DFT results

Compound; Case; Functional; Remark; Quadrupole coupling C_Q of ¹⁷O [MHz]
glassy InGaZnO₄; O atom (bonded to 2 In and 2 Ga at 1.86 to 2.34 Å), defect-free, melt-quenched sample 5; LAK on r2SCAN geometries; "such values missed their lab check; a learned potential made the glass"; 3.00